Computed values

| Crystal | Space group | Case | Functional | Remark | Cleavage energy Ecl [J m-2] |
|---|---|---|---|---|---|
| NbSeSBr2 | C2/m | isolated sheet, 2 layers | PBE+D3(BJ) | - | 0.30 |
| antimony(III) telluride | R-3m | isolated sheet, 2 layers | PET-MAD-S 1.6+D3(BJ) (machine-learned potential) | - | 0.37 |
| 1T-titanium ditelluride | - | isolated sheet, 4 layers | DFT (LDA) | - | 0.36 |
| chromium silicon telluride | R-3 | isolated sheet, 1 layer | rev-vdW-DF2 | - | 0.32 |
| ScGe2SbS5 | P3m1 | isolated sheet, 2 layers | rVV10 | - | 0.50 |
| aluminum monoselenide | C2/m | isolated sheet, 3 layers | CHGNet 0.3.0+D3(BJ) (machine-learned potential) | - | 0.60 |
| GeBiSbTe4 | C2/m | isolated sheet, 2 layers | rev-vdW-DF2 | doubtful | 0.30 |
| WSSe | P-3m1 | isolated sheet, 4 layers | PET-MAD-S 1.6+D3(BJ) (machine-learned potential) | - | 0.47 |